Calculated properties

Formula & Symmetry & Method & Calculated energy band gap [eV] \\
\hline
CsPdO6Br & P312 & PBEsol+DMFT & 2.5 \\
Sn5S2Se2Te & R3m & WC & 0.3 \\